{"formula": "atomic I adsorbed on Si-terminated CoSi2(111) precovered with 3.4 (EtCp) per nm²", "case": "1.49 nm² cell", "xc": "rev-vdW-DF2", "remark": "the layer has a lower arrangement that the search missed", "shortest bond from adsorbate I to surface Co [Å]": 2.70, "shortest bond from adsorbate I to surface Si [Å]": 2.89}